Relaxed structures from a DFT study of Pt at the Σ5 (310)[001] symmetric tilt grain boundary in fcc Rh

They can include metastable forms and reference structures, such as a clean host or a free molecule. Learned potentials proposed many of the starting structures, and made any amorphous part.

A periodic cell (PtRh151), relaxed in r2SCAN with the first 24 atoms held:
152
Lattice="7.6012 6.0093 0 -7.6012 6.0093 0 0 0 23.541" pbc="T T T"
Rh -1.9 2.79 0.584
Rh 1.9 2.79 0.584
Rh -1.9 8.799 0.584
Rh 1.9 8.799 0.584
Rh 0 0.885 0.99
Rh -3.801 6.894 0.99
Rh 0 6.894 0.99
Rh 3.801 6.894 0.99
Rh -5.701 5.105 1.767
Rh -1.9 5.105 1.767
Rh 1.9 5.105 1.767
Rh 5.701 5.105 1.767
Rh -1.9 2.1 21.774
Rh 1.9 2.1 21.774
Rh -1.9 8.109 21.774
Rh 1.9 8.109 21.774
Rh -3.8 3.89 22.551
Rh 0 3.889 22.551
Rh 3.8 3.89 22.551
Rh 0 9.899 22.551
Rh -5.701 5.795 22.957
Rh -1.9 5.795 22.957
Rh 1.9 5.794 22.957
Rh 5.701 5.795 22.957
Rh -3.801 3.299 2.267
Rh 0 3.298 2.267
Rh 3.801 3.298 2.266
Rh 0 9.307 2.267
Rh -1.899 1.503 2.852
Rh 1.902 1.503 2.852
Rh -1.9 7.512 2.852
Rh 1.902 7.513 2.852
Rh -3.801 5.696 3.482
Rh -0.001 5.698 3.481
Rh 3.8 5.696 3.483
Rh 0 11.707 3.481
Rh -1.901 3.891 4.109
Rh 1.898 3.893 4.108
Rh -1.899 9.902 4.108
Rh 1.9 9.901 4.11
Rh 0.003 2.097 4.689
Rh -3.801 8.105 4.685
Rh -0.003 8.106 4.689
Rh 3.801 8.107 4.686
Rh -5.702 6.312 5.261
Rh -1.901 6.312 5.261
Rh 1.898 6.318 5.261
Rh 5.702 6.318 5.261
Rh -3.802 4.506 5.886
Rh -0.004 4.506 5.884
Rh 3.799 4.517 5.868
Rh 0 10.515 5.884
Rh -1.904 2.696 6.508
Rh 1.886 2.691 6.498
Rh -1.892 8.7 6.498
Rh 1.898 8.705 6.508
Rh -0.006 0.903 7.085
Rh -3.804 6.898 7.078
Rh -0.001 6.912 7.085
Rh 3.797 6.916 7.084
Rh -5.704 5.116 7.661
Rh -1.903 5.116 7.662
Rh 1.887 5.128 7.659
Rh 5.708 5.129 7.659
Rh -3.803 3.313 8.29
Rh -0.004 3.313 8.289
Pt 3.798 3.308 8.293
Rh -0.001 9.322 8.289
Rh -5.718 7.497 8.929
Rh -1.893 7.497 8.929
Rh 1.894 7.509 8.919
Rh 5.698 7.509 8.919
Rh -3.804 5.709 9.508
Rh -0.006 5.712 9.506
Rh 3.797 5.729 9.515
Rh -0.001 11.721 9.506
Rh -1.904 3.903 10.005
Rh 1.877 3.91 10.017
Rh -1.885 9.919 10.017
Rh 1.897 9.912 10.005
Rh -0.004 2.117 10.794
Rh -3.803 8.109 10.819
Rh -0.002 8.127 10.793
Rh 3.798 8.12 10.784
Rh -5.707 6.215 11.193
Rh -1.902 6.215 11.193
Rh 1.894 6.226 11.192
Rh 5.7 6.225 11.192
Rh -1.905 3.218 12.357
Rh 1.894 3.219 12.362
Rh -1.901 9.229 12.362
Rh 1.898 9.227 12.357
Rh -3.808 5.12 12.763
Rh -0.006 5.121 12.763
Rh 3.794 5.12 12.758
Rh -0.007 11.13 12.763
Rh -5.707 6.911 13.541
Rh -1.905 6.911 13.541
Rh 1.895 6.912 13.542
Rh 5.696 6.912 13.542
Rh -0.005 2.707 14.042
Rh -3.804 8.716 14.039
Rh -0.003 8.716 14.042
Rh 3.797 8.717 14.042
Rh -1.905 4.503 14.626
Rh 1.896 4.504 14.627
Rh 5.695 4.504 14.627
Rh 1.896 10.512 14.626
Rh -0.003 0.309 15.256
Rh -3.804 6.319 15.255
Rh -0.003 6.318 15.256
Rh 3.798 6.318 15.255
Rh -1.902 2.114 15.884
Rh 1.899 2.114 15.884
Rh -1.901 8.124 15.884
Rh 1.899 8.123 15.884
Rh -3.803 3.91 16.459
Rh -0.002 3.91 16.459
Rh 3.799 3.909 16.459
Rh -0.002 9.919 16.459
Rh -5.704 5.701 17.035
Rh -1.904 5.701 17.035
Rh 1.897 5.7 17.035
Rh 5.697 5.7 17.035
Rh -0.002 1.501 17.658
Rh -3.803 7.51 17.658
Rh -0.002 7.51 17.658
Rh 3.798 7.51 17.658
Rh -1.902 3.31 18.28
Rh 1.899 3.31 18.28
Rh -1.902 9.32 18.28
Rh 1.899 9.32 18.28
Rh -3.803 5.101 18.857
Rh -0.003 5.101 18.857
Rh 3.798 5.101 18.857
Rh -0.003 11.111 18.857
Rh -5.704 6.897 19.431
Rh -1.904 6.897 19.431
Rh 1.897 6.897 19.432
Rh 5.697 6.897 19.432
Rh -0.002 2.693 20.06
Rh -3.803 8.702 20.06
Rh -0.002 8.702 20.06
Rh 3.799 8.702 20.06
Rh -5.701 4.508 20.689
Rh -1.901 4.508 20.689
Rh 1.9 4.508 20.689
Rh 5.701 4.508 20.689
Rh -0.001 0.294 21.274
Rh -3.801 6.303 21.274
Rh -0.001 6.303 21.274
Rh 3.8 6.303 21.274

A slab (PtRh151), relaxed in r2SCAN with the first 24 atoms held:
152
Lattice="7.6012 6.0093 0 -7.6012 6.0093 0 0 0 35.29" pbc="T T F"
Rh -1.902 2.07 15.888
Rh 1.899 2.069 15.888
Rh -1.902 8.079 15.888
Rh 1.899 8.079 15.888
Rh -3.802 3.863 16.633
Rh -0.002 3.863 16.633
Rh 3.799 3.863 16.633
Rh -0.002 9.872 16.633
Rh -5.702 5.768 17.058
Rh -1.902 5.768 17.058
Rh 1.899 5.768 17.058
Rh 5.699 5.768 17.058
Rh -1.902 2.848 18.229
Rh 1.899 2.848 18.229
Rh -1.902 8.857 18.229
Rh 1.899 8.857 18.229
Rh -0.002 0.94 18.611
Rh -3.802 6.949 18.611
Rh -0.002 6.949 18.611
Rh 3.799 6.949 18.611
Rh -5.702 5.164 19.42
Rh -1.902 5.164 19.42
Rh 1.899 5.164 19.42
Rh 5.699 5.164 19.42
Rh -1.905 3.291 6.494
Rh 1.895 3.291 6.494
Rh -1.906 9.301 6.494
Rh 1.895 9.301 6.494
Rh -3.805 5.057 7.042
Rh -0.005 5.057 7.042
Rh 3.796 5.057 7.042
Rh -0.005 11.067 7.042
Rh -5.705 6.87 7.572
Rh -1.905 6.87 7.572
Rh 1.896 6.87 7.572
Rh 5.697 6.87 7.572
Rh -0.005 2.652 8.119
Rh -3.806 8.661 8.119
Rh -0.005 8.661 8.119
Rh 3.795 8.661 8.119
Rh -1.905 4.494 8.759
Rh 1.895 4.494 8.759
Rh -1.905 10.503 8.759
Rh 1.895 10.503 8.758
Rh -0.004 0.302 9.365
Rh -3.805 6.312 9.365
Rh -0.004 6.312 9.365
Rh 3.797 6.312 9.365
Rh -1.904 2.077 9.946
Rh 1.897 2.077 9.946
Rh -1.904 8.086 9.946
Rh 1.897 8.086 9.946
Rh -3.804 3.882 10.555
Rh -0.004 3.882 10.555
Rh 3.797 3.882 10.555
Rh -0.004 9.891 10.555
Rh -5.704 5.674 11.141
Rh -1.903 5.674 11.141
Rh 1.897 5.675 11.141
Rh 5.698 5.674 11.141
Rh -0.003 1.472 11.761
Rh -3.804 7.481 11.761
Rh -0.003 7.481 11.761
Rh 3.798 7.481 11.761
Rh -1.902 3.264 12.361
Rh 1.898 3.264 12.361
Rh -1.902 9.274 12.361
Rh 1.898 9.274 12.361
Rh -3.803 5.068 12.95
Rh -0.003 5.068 12.95
Rh 3.798 5.068 12.95
Rh -0.003 11.078 12.95
Rh -5.704 6.869 13.543
Rh -1.904 6.869 13.543
Rh 1.897 6.869 13.543
Rh 5.698 6.869 13.543
Rh -0.003 2.662 14.161
Rh -3.803 8.672 14.161
Rh -0.003 8.672 14.161
Rh 3.798 8.672 14.161
Rh -1.902 4.474 14.779
Rh 1.899 4.473 14.779
Rh -1.902 10.483 14.779
Rh 1.899 10.483 14.779
Rh -0.001 0.262 15.372
Rh -3.802 6.271 15.371
Rh -0.001 6.271 15.372
Rh 3.8 6.271 15.372
Rh -3.802 3.355 19.916
Rh -0.001 3.355 19.917
Rh 3.8 3.355 19.917
Rh -0.001 9.364 19.917
Rh -1.903 1.558 20.498
Rh 1.899 1.559 20.497
Rh -1.902 7.568 20.498
Rh 1.9 7.567 20.498
Rh -3.803 5.758 21.127
Rh -0.003 5.757 21.127
Rh 3.798 5.755 21.129
Rh -0.002 11.767 21.127
Rh -1.905 3.952 21.747
Rh 1.897 3.953 21.748
Rh -1.903 9.961 21.748
Rh 1.898 9.961 21.747
Rh -0.003 2.151 22.333
Rh -3.804 8.159 22.334
Rh -0.003 8.16 22.333
Rh 3.798 8.159 22.334
Rh -5.703 6.358 22.925
Rh -1.903 6.358 22.925
Rh 1.895 6.36 22.927
Rh 5.701 6.36 22.927
Rh -3.804 4.565 23.526
Rh -0.003 4.565 23.525
Rh 3.797 4.565 23.526
Rh -0.004 10.574 23.526
Rh -1.904 2.757 24.145
Rh 1.897 2.757 24.146
Rh -1.903 8.766 24.146
Rh 1.897 8.766 24.145
Rh -0.002 0.967 24.733
Rh -3.805 6.975 24.736
Rh -0.006 6.976 24.733
Rh 3.796 6.979 24.731
Rh -5.705 5.169 25.34
Rh -1.904 5.17 25.34
Rh 1.898 5.171 25.341
Rh 5.696 5.171 25.341
Rh -3.805 3.399 25.924
Rh -0.005 3.397 25.921
Rh 3.796 3.4 25.91
Rh -0.004 9.406 25.921
Rh -1.907 1.578 26.527
Rh 1.882 1.572 26.523
Rh -1.893 7.582 26.523
Rh 1.896 7.587 26.527
Rh -3.806 5.729 27.168
Rh -0.001 5.741 27.172
Rh 3.795 5.749 27.161
Rh -0.011 11.75 27.173
Rh -1.902 3.953 27.715
Rh 1.888 3.959 27.717
Rh -1.899 9.967 27.717
Rh 1.892 9.963 27.716
Rh -0.011 2.138 28.241
Rh 0 8.147 28.241
Rh 3.795 8.153 28.245
Pt -3.807 8.167 28.301
Rh -5.721 6.374 28.797
Rh -1.891 6.374 28.797
Rh 1.9 6.39 28.795
Rh 5.691 6.39 28.796

A slab (PtRh151), relaxed in r2SCAN with the first 24 atoms held:
152
Lattice="7.6012 6.0093 0 -7.6012 6.0093 0 0 0 35.29" pbc="T T F"
Rh -1.902 2.07 15.888
Rh 1.899 2.069 15.888
Rh -1.902 8.079 15.888
Rh 1.899 8.079 15.888
Rh -3.802 3.863 16.633
Rh -0.002 3.863 16.633
Rh 3.799 3.863 16.633
Rh -0.002 9.872 16.633
Rh -5.702 5.768 17.058
Rh -1.902 5.768 17.058
Rh 1.899 5.768 17.058
Rh 5.699 5.768 17.058
Rh -1.902 2.848 18.229
Rh 1.899 2.848 18.229
Rh -1.902 8.857 18.229
Rh 1.899 8.857 18.229
Rh -0.002 0.94 18.611
Rh -3.802 6.949 18.611
Rh -0.002 6.949 18.611
Rh 3.799 6.949 18.611
Rh -5.702 5.164 19.42
Rh -1.902 5.164 19.42
Rh 1.899 5.164 19.42
Rh 5.699 5.164 19.42
Rh -1.906 3.293 6.49
Rh 1.895 3.293 6.49
Rh -1.906 9.303 6.49
Rh 1.895 9.302 6.49
Rh -3.805 5.059 7.038
Rh -0.005 5.059 7.038
Rh 3.796 5.059 7.038
Rh -0.005 11.068 7.038
Rh -5.705 6.872 7.569
Rh -1.905 6.872 7.569
Rh 1.896 6.872 7.569
Rh 5.697 6.872 7.569
Rh -0.005 2.653 8.115
Rh -3.806 8.663 8.115
Rh -0.005 8.663 8.115
Rh 3.795 8.663 8.115
Rh -1.906 4.495 8.755
Rh 1.895 4.495 8.755
Rh -1.906 10.504 8.755
Rh 1.895 10.504 8.755
Rh -0.004 0.304 9.361
Rh -3.804 6.313 9.361
Rh -0.004 6.313 9.361
Rh 3.797 6.313 9.361
Rh -1.904 2.078 9.943
Rh 1.897 2.078 9.943
Rh -1.904 8.088 9.943
Rh 1.897 8.088 9.943
Rh -3.805 3.883 10.553
Rh -0.004 3.883 10.553
Rh 3.797 3.883 10.553
Rh -0.004 9.893 10.553
Rh -5.704 5.675 11.138
Rh -1.903 5.675 11.138
Rh 1.897 5.676 11.138
Rh 5.698 5.676 11.138
Rh -0.003 1.473 11.759
Rh -3.804 7.482 11.759
Rh -0.003 7.482 11.759
Rh 3.798 7.482 11.759
Rh -1.902 3.265 12.358
Rh 1.898 3.265 12.359
Rh -1.903 9.274 12.358
Rh 1.898 9.274 12.359
Rh -3.803 5.069 12.948
Rh -0.003 5.069 12.949
Rh 3.798 5.069 12.948
Rh -0.003 11.078 12.948
Rh -5.704 6.869 13.541
Rh -1.904 6.869 13.541
Rh 1.897 6.869 13.541
Rh 5.698 6.869 13.541
Rh -0.003 2.663 14.16
Rh -3.803 8.672 14.16
Rh -0.003 8.672 14.16
Rh 3.798 8.672 14.16
Rh -1.902 4.474 14.778
Rh 1.899 4.474 14.778
Rh -1.902 10.483 14.778
Rh 1.899 10.483 14.778
Rh -0.001 0.261 15.371
Rh -3.802 6.271 15.371
Rh -0.001 6.271 15.371
Rh 3.799 6.271 15.371
Rh -3.801 3.355 19.917
Rh -0.001 3.356 19.916
Rh 3.8 3.355 19.919
Rh -0.002 9.364 19.919
Rh -1.902 1.559 20.497
Rh 1.898 1.559 20.498
Rh -1.902 7.568 20.498
Rh 1.899 7.568 20.498
Rh -3.803 5.758 21.128
Rh -0.003 5.758 21.128
Rh 3.799 5.756 21.129
Rh -0.004 11.765 21.129
Rh -1.904 3.953 21.748
Rh 1.896 3.952 21.749
Rh 1.898 9.961 21.749
Rh -1.904 9.957 21.754
Rh -0.004 2.151 22.334
Rh -3.805 8.16 22.334
Rh -0.002 8.16 22.334
Rh 3.798 8.16 22.334
Rh -5.704 6.36 22.926
Rh -1.903 6.36 22.927
Rh 1.898 6.36 22.926
Rh 5.699 6.359 22.927
Rh -3.803 4.566 23.527
Rh -0.004 4.566 23.527
Rh 3.795 4.567 23.529
Rh -0.001 10.576 23.529
Rh -1.904 2.758 24.147
Rh 1.897 2.758 24.148
Rh 1.898 8.767 24.148
Rh -1.904 8.766 24.158
Rh -0.004 0.967 24.732
Rh -3.806 6.976 24.733
Rh -0.003 6.976 24.733
Rh 3.797 6.976 24.733
Rh -5.7 5.173 25.344
Rh -1.904 5.171 25.347
Rh 1.893 5.173 25.344
Rh 5.697 5.175 25.343
Rh -3.803 3.396 25.924
Rh -0.006 3.396 25.924
Rh 3.793 3.399 25.925
Rh -0.001 9.408 25.925
Rh -1.905 1.58 26.533
Rh 1.894 1.581 26.531
Rh -1.905 7.6 26.514
Rh 1.896 7.59 26.531
Rh -3.819 5.745 27.165
Rh 0.008 5.745 27.164
Rh 3.795 5.747 27.171
Rh -0.005 11.756 27.171
Rh -1.905 3.937 27.718
Rh 1.897 3.952 27.716
Rh -1.905 9.968 27.71
Rh 1.894 9.961 27.717
Rh -0.002 2.139 28.25
Rh 3.793 8.149 28.25
Rh -3.817 8.164 28.252
Rh 0.006 8.163 28.252
Rh -5.709 6.383 28.797
Pt -1.906 6.394 28.845
Rh 1.899 6.383 28.797
Rh 5.696 6.388 28.798

A slab (PtRh152), relaxed in r2SCAN with the first 24 atoms held:
153
Lattice="7.6012 6.0093 0 -7.6012 6.0093 0 0 0 35.29" pbc="T T F"
Rh -1.902 2.07 15.888
Rh 1.899 2.069 15.888
Rh -1.902 8.079 15.888
Rh 1.899 8.079 15.888
Rh -3.802 3.863 16.633
Rh -0.002 3.863 16.633
Rh 3.799 3.863 16.633
Rh -0.002 9.872 16.633
Rh -5.702 5.768 17.058
Rh -1.902 5.768 17.058
Rh 1.899 5.768 17.058
Rh 5.699 5.768 17.058
Rh -1.902 2.848 18.229
Rh 1.899 2.848 18.229
Rh -1.902 8.857 18.229
Rh 1.899 8.857 18.229
Rh -0.002 0.94 18.611
Rh -3.802 6.949 18.611
Rh -0.002 6.949 18.611
Rh 3.799 6.949 18.611
Rh -5.702 5.164 19.42
Rh -1.902 5.164 19.42
Rh 1.899 5.164 19.42
Rh 5.699 5.164 19.42
Rh -1.906 3.291 6.495
Rh 1.895 3.291 6.495
Rh -1.906 9.3 6.495
Rh 1.895 9.3 6.495
Rh -3.806 5.057 7.043
Rh -0.005 5.057 7.043
Rh 3.796 5.057 7.043
Rh -0.005 11.066 7.043
Rh -5.705 6.87 7.573
Rh -1.905 6.87 7.573
Rh 1.896 6.87 7.573
Rh 5.697 6.87 7.573
Rh -0.006 2.652 8.12
Rh -3.806 8.661 8.119
Rh -0.006 8.661 8.119
Rh 3.795 8.661 8.119
Rh -1.906 4.493 8.759
Rh 1.895 4.493 8.759
Rh -1.906 10.503 8.759
Rh 1.895 10.503 8.759
Rh -0.004 0.302 9.365
Rh -3.805 6.311 9.365
Rh -0.004 6.311 9.365
Rh 3.796 6.311 9.365
Rh -1.904 2.077 9.946
Rh 1.897 2.077 9.946
Rh -1.904 8.086 9.946
Rh 1.897 8.086 9.946
Rh -3.805 3.882 10.555
Rh -0.004 3.882 10.556
Rh 3.797 3.882 10.556
Rh -0.004 9.891 10.555
Rh -5.704 5.674 11.141
Rh -1.903 5.674 11.141
Rh 1.897 5.674 11.141
Rh 5.698 5.674 11.141
Rh -0.003 1.472 11.762
Rh -3.804 7.481 11.762
Rh -0.003 7.481 11.761
Rh 3.797 7.481 11.762
Rh -1.903 3.264 12.361
Rh 1.898 3.264 12.361
Rh -1.903 9.273 12.361
Rh 1.898 9.273 12.361
Rh -3.804 5.068 12.951
Rh -0.003 5.068 12.951
Rh 3.798 5.068 12.951
Rh -0.003 11.077 12.95
Rh -5.704 6.869 13.543
Rh -1.903 6.869 13.543
Rh 1.897 6.869 13.543
Rh 5.697 6.869 13.543
Rh -0.003 2.662 14.162
Rh -3.803 8.672 14.162
Rh -0.003 8.672 14.161
Rh 3.798 8.672 14.161
Rh -1.902 4.474 14.779
Rh 1.899 4.473 14.779
Rh -1.902 10.483 14.779
Rh 1.898 10.483 14.779
Rh -0.001 0.261 15.371
Rh -3.802 6.271 15.371
Rh -0.001 6.271 15.372
Rh 3.8 6.271 15.371
Rh -3.801 3.353 19.918
Rh -0.001 3.355 19.918
Rh 3.8 3.353 19.918
Rh -0.001 9.372 19.903
Rh -1.901 1.559 20.497
Rh 1.899 1.559 20.497
Rh -1.898 7.567 20.498
Rh 1.896 7.567 20.498
Rh -3.805 5.757 21.129
Rh -0.003 5.753 21.129
Rh 3.799 5.757 21.128
Rh -0.003 11.768 21.124
Rh -1.902 9.959 21.748
Rh 1.896 9.96 21.748
Rh -1.904 3.951 21.751
Rh 1.897 3.95 21.75
Rh -0.003 2.15 22.336
Rh -3.806 8.161 22.334
Rh -0.003 8.162 22.312
Rh 3.8 8.161 22.334
Rh -5.705 6.36 22.926
Rh -1.904 6.36 22.92
Rh 1.899 6.359 22.92
Rh 5.7 6.359 22.926
Rh -3.808 4.56 23.531
Rh -0.004 4.563 23.534
Rh 3.802 4.56 23.53
Rh -0.003 10.577 23.526
Rh -1.894 8.767 24.131
Rh 1.886 8.766 24.131
Rh -1.903 2.757 24.155
Rh 1.897 2.756 24.154
Rh -0.004 0.966 24.74
Rh -3.806 6.977 24.727
Rh -0.005 6.975 24.735
Rh 3.798 6.976 24.726
Rh -5.709 5.169 25.342
Rh -1.913 5.169 25.332
Rh 1.907 5.17 25.333
Rh 5.701 5.169 25.342
Rh -3.804 3.393 25.936
Rh -0.003 3.385 25.925
Rh 3.795 3.393 25.937
Rh -0.003 9.397 25.924
Rh -1.909 1.572 26.539
Rh 1.898 1.571 26.539
Rh -1.912 7.6 26.515
Rh 1.904 7.601 26.515
Rh -0.004 5.791 27.072
Rh -3.807 5.751 27.165
Rh 3.796 5.751 27.165
Rh -0.006 11.768 27.172
Rh -1.952 3.944 27.748
Rh 1.943 3.944 27.747
Rh -1.898 9.97 27.719
Rh 1.889 9.969 27.719
Rh -3.776 8.132 28.25
Rh -0.006 8.162 28.243
Rh -0.005 2.14 28.298
Rh 3.768 8.133 28.251
Rh -5.702 6.375 28.804
Rh -1.889 6.375 28.815
Rh 1.879 6.373 28.814
Rh 5.692 6.374 28.803
Pt -0.005 4.579 29.389

A slab (PtRh151), relaxed in r2SCAN with the first 24 atoms held:
152
Lattice="7.6012 6.0093 0 -7.6012 6.0093 0 0 0 35.29" pbc="T T F"
Rh -1.902 2.07 15.888
Rh 1.899 2.069 15.888
Rh -1.902 8.079 15.888
Rh 1.899 8.079 15.888
Rh -3.802 3.863 16.633
Rh -0.002 3.863 16.633
Rh 3.799 3.863 16.633
Rh -0.002 9.872 16.633
Rh -5.702 5.768 17.058
Rh -1.902 5.768 17.058
Rh 1.899 5.768 17.058
Rh 5.699 5.768 17.058
Rh -1.902 2.848 18.229
Rh 1.899 2.848 18.229
Rh -1.902 8.857 18.229
Rh 1.899 8.857 18.229
Rh -0.002 0.94 18.611
Rh -3.802 6.949 18.611
Rh -0.002 6.949 18.611
Rh 3.799 6.949 18.611
Rh -5.702 5.164 19.42
Rh -1.902 5.164 19.42
Rh 1.899 5.164 19.42
Rh 5.699 5.164 19.42
Rh -1.906 3.291 6.493
Rh 1.895 3.291 6.493
Rh -1.906 9.3 6.493
Rh 1.895 9.3 6.493
Rh -3.805 5.056 7.041
Rh -0.005 5.056 7.041
Rh 3.796 5.056 7.041
Rh -0.005 11.066 7.041
Rh -5.705 6.869 7.572
Rh -1.905 6.869 7.572
Rh 1.896 6.869 7.572
Rh 5.697 6.869 7.572
Rh -0.005 2.651 8.118
Rh -3.806 8.661 8.118
Rh -0.005 8.661 8.118
Rh 3.795 8.661 8.118
Rh -1.906 4.493 8.757
Rh 1.895 4.493 8.757
Rh -1.906 10.502 8.757
Rh 1.895 10.502 8.757
Rh -0.004 0.302 9.364
Rh -3.805 6.311 9.364
Rh -0.004 6.311 9.364
Rh 3.797 6.311 9.364
Rh -1.904 2.076 9.945
Rh 1.897 2.076 9.945
Rh -1.904 8.086 9.945
Rh 1.897 8.086 9.945
Rh -3.804 3.881 10.554
Rh -0.004 3.882 10.554
Rh 3.797 3.882 10.554
Rh -0.004 9.891 10.554
Rh -5.704 5.674 11.14
Rh -1.903 5.674 11.14
Rh 1.897 5.674 11.14
Rh 5.698 5.674 11.14
Rh -0.003 1.472 11.761
Rh -3.804 7.481 11.761
Rh -0.003 7.481 11.761
Rh 3.797 7.481 11.761
Rh -1.903 3.264 12.36
Rh 1.898 3.264 12.36
Rh -1.903 9.273 12.36
Rh 1.898 9.273 12.36
Rh -3.804 5.068 12.95
Rh -0.003 5.068 12.95
Rh 3.798 5.068 12.95
Rh -0.003 11.077 12.95
Rh -5.704 6.868 13.543
Rh -1.904 6.868 13.543
Rh 1.897 6.868 13.543
Rh 5.698 6.868 13.543
Rh -0.003 2.662 14.161
Rh -3.803 8.671 14.161
Rh -0.003 8.671 14.161
Rh 3.798 8.672 14.161
Rh -1.902 4.473 14.779
Rh 1.899 4.473 14.779
Rh -1.902 10.483 14.779
Rh 1.899 10.483 14.779
Rh -0.001 0.261 15.371
Rh -3.802 6.271 15.371
Rh -0.001 6.271 15.372
Rh 3.8 6.271 15.371
Rh -3.801 3.354 19.918
Rh -0.002 3.354 19.917
Rh 3.799 3.355 19.917
Rh -0.001 9.364 19.917
Rh -1.902 1.556 20.501
Rh 1.899 1.559 20.497
Rh -1.902 7.568 20.497
Rh 1.898 7.568 20.497
Rh -3.803 5.758 21.128
Rh -0.004 5.758 21.127
Rh 3.797 5.758 21.127
Rh -0.002 11.767 21.127
Rh -1.904 3.951 21.748
Rh 1.896 3.952 21.747
Rh -1.904 9.961 21.748
Rh 1.897 9.961 21.748
Rh 0 2.152 22.336
Rh -3.803 8.159 22.333
Rh -0.003 8.159 22.333
Rh 3.794 8.161 22.336
Rh -5.703 6.359 22.925
Rh -1.903 6.359 22.926
Rh 1.897 6.359 22.925
Rh 5.698 6.359 22.925
Rh -3.803 4.566 23.527
Rh -0.004 4.566 23.527
Rh 3.797 4.564 23.526
Rh -0.003 10.574 23.526
Rh -1.904 2.76 24.147
Rh 1.899 2.757 24.148
Rh 1.896 8.767 24.148
Rh -1.904 8.769 24.15
Rh -0.005 0.966 24.731
Rh -3.804 6.975 24.733
Rh -0.005 6.975 24.733
Rh 3.798 6.975 24.731
Rh -5.705 5.172 25.341
Rh -1.904 5.174 25.345
Rh 1.896 5.172 25.341
Rh 5.697 5.175 25.33
Rh -3.803 3.394 25.921
Rh -0.006 3.394 25.921
Rh 3.784 3.393 25.916
Rh 0.008 9.402 25.916
Rh -1.906 1.577 26.528
Rh 1.892 1.575 26.532
Rh -1.906 7.579 26.53
Rh 1.898 7.584 26.532
Rh -3.809 5.742 27.171
Rh -0.003 5.742 27.17
Rh 3.793 5.751 27.167
Rh -0.004 11.759 27.166
Rh -1.906 3.952 27.716
Rh 1.892 3.954 27.711
Rh 1.899 9.963 27.711
Pt -1.906 9.95 27.796
Rh -0.007 2.144 28.247
Rh 3.796 8.154 28.247
Rh -3.819 8.138 28.256
Rh 0.008 8.139 28.256
Rh -5.707 6.386 28.798
Rh -1.905 6.368 28.793
Rh 1.895 6.386 28.798
Rh 5.696 6.412 28.806
